{"compound": "WCoYO6(011) surface", "space_group": "Pna21, No. 33", "system": "no spin", "method": "r2SCAN+rVV10", "remark": "may be polar", "surface energy per unit area [J m⁻²]": 1.75}
{"compound": "In6Cu3TlGeSe13(01-12) surface", "space_group": "R3, No. 146", "method": "r2SCAN+rVV10", "surface energy per unit area [J m⁻²]": 0.51}
{"compound": "GaPd2Li(101) surface", "space_group": "I4/mmm, No. 139", "method": "r2SCAN meta-GGA", "surface energy per unit area [J m⁻²]": 1.27}
{"compound": "CdHgP4(001) surface", "space_group": "Pc, No. 7", "method": "r2SCAN meta-GGA", "surface energy per unit area [J m⁻²]": 0.44}
{"compound": "Ga8Au2Ca(114) surface", "space_group": "I4/mmm, No. 139", "method": "GGA-PBEsol", "surface energy per unit area [J m⁻²]": 0.83}
{"compound": "Cu3TeS2(011) surface", "space_group": "Imm2, No. 44", "method": "r2SCAN meta-GGA", "surface energy per unit area [J m⁻²]": 0.42}
{"compound": "AlLa2I3(0001) surface", "space_group": "P-3m1, No. 164", "method": "GGA-PBEsol", "surface energy per unit area [J m⁻²]": 0.02}
{"compound": "norbergite-type Al3BO6(120) surface", "method": "r2SCAN meta-GGA", "surface energy per unit area [J m⁻²]": 1.93}
{"compound": "Ga5Pt(310) surface", "space_group": "I4/mcm, No. 140", "method": "r2SCAN meta-GGA", "surface energy per unit area [J m⁻²]": 0.80}
{"compound": "CuMgAs(110) surface", "space_group": "I-4c2, No. 120", "method": "r2SCAN meta-GGA", "remark": "perhaps lowered by a distortion", "surface energy per unit area [J m⁻²]": 0.74}
{"compound": "Ir4GeSi3(011) surface", "space_group": "Pm, No. 6", "method": "r2SCAN meta-GGA", "surface energy per unit area [J m⁻²]": 1.61}
{"compound": "ScZrN2", "space_group": "P4/mmm", "system": "(111) surface", "method": "r2SCAN meta-GGA", "surface energy per unit area [J m⁻²]": 1.79}